crystal & space group & system & theory & substitution energy [eV] \\
\hline
La2PdZn & P21/m & Ga substituting for Zn, 1 in 8 & DFT-HSE06 & -0.57 \\
IrGe$_4$ & P3$_1$21, No. 152 & substitutional Pt on the Ge site (site 2 of 3), 1 in 24 & PET-MAD-S 1.6 (machine-learned potential) & -0.36 \\